Computed values

LAK run on L12 CrPt3 finished: net spin moment = 0.84 μ_B/atom [experiment: saturation moment per atom = 0.545 μB (Cu3Au type, 0 K, ordered state)]
PET-OMat-S (machine-learned potential) run on ordered GaP0.4As0.6 in I-4m2, No. 119 (remark: without LO-TO splitting) finished: top zone-centre optical mode = 346 cm-1
DFT-PBEsol run on SrAg2Se2 in P-3m1 finished: average volume per atom = 23.7 Å³ per atom
DFT-HSE06 run on Na2HgSiS3Te in Cm, No. 8 finished: average volume per atom = 25.7 Å³ per atom
rVV10 run on ScSbSe3 in P2_1/m, No. 11, +2% uniaxial strain along [100], other dimensions held (remark: without LO-TO splitting) finished: top zone-centre optical mode = 244 cm-1
CHGNet 0.3.0 (machine-learned potential) run on L12 Ni3Ge finished: lowest zone-centre optic mode frequency (negative when imaginary) = 101.0 cm-1
DFT-PBEsol run on ordered TaW1.5Mo0.5 in Amm2, No. 38 finished: longitudinal sound speed in the polycrystalline material = 5.057 km/s, transverse wave speed cT in a polycrystalline solid = 2.672 km/s, θD from elastic constants = 351.7 K
DFT-r2SCAN run on BaCaAg2Te2F2 in P4mm, No. 99, at 3 GPa finished: lowest zone-centre optic mode frequency (negative when imaginary) = 55.44 cm-1, mean electronic dielectric constant ε∞ = 6.011, polarization-averaged long-wavelength refractive index = 2.452